Calculated properties

the Ca4Au5In (1 1 0) surface (space group P4/mmm) (10.1 Å thick film) was studied in r2SCAN, where its computed band gap equals 0.00 eV.
the MgNi2H3 (1 1 0) surface (space group Cmce) (4.0 Å thick film) was studied in HSE06 (remark: doubtful: it includes the strain energy of another functional's geometry), where its surface energy γ equals 0.93 J/m^2.